At the r²SCAN with hybrid band edges level, amorphous Hf2Y2O7 on Ga2AsSb (remark: a learned potential made the glass; this method failed its lab check) shows a conduction band discontinuity ΔEc (positive if higher in the insulator) of 2.508 eV and a valence band discontinuity ΔEv (positive if higher in the semiconductor) of 3.271 eV.